Calculated properties

compound	case	method	remark	net Mo GPC at 200 °C [atoms/nm²]
thermal ALD of Mo on Mo(321) from Mo(N(CH3)2)4, then SiH4	doses: 10 Pa for 2 s then 100 Pa for 10 s, with 5 s purges	a mean-field microkinetic model on r²SCAN+rVV10//rev-vdW-DF2 (worse than guessing on published processes)	this model missed its lab check; every site acts as a step edge in the model; the model has no sink for the precursor's carbon, so any that stays limits growth; saturation is unsure, as dense layers rebuild the surface; no growth of Mo, with solid Si3N4 favoured; that may be false, as this functional puts deposition too far uphill	0.00